At the r²SCAN-D4//ωB97X-D3(BJ) level, the gas-phase DEA reaction CF3CN + e⁻ → CF3C⁻ + N (parent molecule: trifluoroacetonitrile) (remark: not checked against measurements) shows a thermodynamic threshold energy at 0 K of 6.31 eV.